First-principles data

Y-P co-doped Pbcn HfO₂ (3.12 cat.% Y, 3.12 cat.% P), no applied stress, one SQS realization with cell contents Hf₃₀YPO₆₄
functional: PBEsol
remark: not checked against measurements
minimum pseudocubic lattice parameter: 4.911 Å
pseudocubic lattice parameter b_pc, with a_pc ≤ b_pc ≤ c_pc: 5.168 Å
max(a_pc, b_pc, c_pc): 5.723 Å

polar Pca2₁ phase of ZrO₂ with 12.5 cat.% Ce, coherent with the (001) plane of the polar phase at +2% biaxial strain, in its own most stable orientation, one SQS supercell (Zr₂₈Ce₄O₆₄)
functional: LDA
remark: not checked against measurements
minimum pseudocubic lattice parameter: 4.998 Å
pseudocubic lattice parameter b_pc, with a_pc ≤ b_pc ≤ c_pc: 5.169 Å
max(a_pc, b_pc, c_pc): 5.348 Å

P21/c monoclinic phase of Hf₀.₂₅Zr₀.₇₅O₂ with Ga dopants at 6.25% of cation sites and charge-neutralizing O vacancies at 1.56% of sites, no applied stress, one SQS realization with cell contents Zr₂₃Hf₇Ga₂O₆₃
functional: PBEsol
remark: not checked against measurements
minimum pseudocubic lattice parameter: 5.122 Å
pseudocubic lattice parameter b_pc, with a_pc ≤ b_pc ≤ c_pc: 5.169 Å
max(a_pc, b_pc, c_pc): 5.300 Å

Al+W co-substituted HfO₂ with the tetragonal P42/nmc structure (cation-site fractions: 12.5% Al, 6.25% W), no applied stress, one SQS realization with cell contents Hf₂₆Al₄W₂O₆₄
functional: r2SCAN
remark: not checked against measurements; the tetragonal cell is distorted, and is tetragonal only on average
minimum pseudocubic lattice parameter: 5.016 Å
pseudocubic lattice parameter b_pc, with a_pc ≤ b_pc ≤ c_pc: 5.039 Å
max(a_pc, b_pc, c_pc): 5.223 Å

cation-anion co-doped HfO₂ (Al on 3.12% of metal sites, H on 1.56% of anion sites) in the antipolar orthorhombic Pbca phase, no applied stress, one SQS realization with cell contents Hf₃₁AlO₆₃H
functional: r2SCAN
remark: not checked against measurements
minimum pseudocubic lattice parameter: 4.996 Å
pseudocubic lattice parameter b_pc, with a_pc ≤ b_pc ≤ c_pc: 5.046 Å
max(a_pc, b_pc, c_pc): 5.214 Å

polar Pca2₁ ZrO₂ containing Al on 12.5% of cation sites together with compensating O-site vacancies on 3.12% of O sites, coherent with the (111) plane of the polar phase at 0% biaxial strain, in its own most stable orientation, one SQS supercell (Zr₂₈Al₄O₆₂)
functional: r²SCAN+rVV10
remark: not checked against measurements; the best-oriented polar phase is strongly distorted
minimum pseudocubic lattice parameter: 5.002 Å
pseudocubic lattice parameter b_pc, with a_pc ≤ b_pc ≤ c_pc: 5.081 Å
max(a_pc, b_pc, c_pc): 5.248 Å

polar Pca2₁ ZrO₂ containing Gd on 12.5% of cation sites together with compensating O-site vacancies on 3.12% of O sites, coherent with the (111) plane of the polar phase at 0% biaxial strain, in its own most stable orientation, one SQS supercell (Zr₂₈Gd₄O₆₂)
functional: r²SCAN+rVV10
remark: not checked against measurements
minimum pseudocubic lattice parameter: 5.115 Å
pseudocubic lattice parameter b_pc, with a_pc ≤ b_pc ≤ c_pc: 5.174 Å
max(a_pc, b_pc, c_pc): 5.290 Å

antipolar orthorhombic (Pbca) ZrO2 with La on 12.5% of the cation sites and compensating vacancies on 3.12% of the O sites, clamped to the polar phase's (111) plane at -2% biaxial strain, in its own lowest orientation, one quasi-random Zr28La4O62 cell
functional: r²SCAN+rVV10
remark: not checked against measurements
minimum pseudocubic lattice parameter: 5.122 Å
pseudocubic lattice parameter b_pc, with a_pc ≤ b_pc ≤ c_pc: 5.145 Å
max(a_pc, b_pc, c_pc): 5.227 Å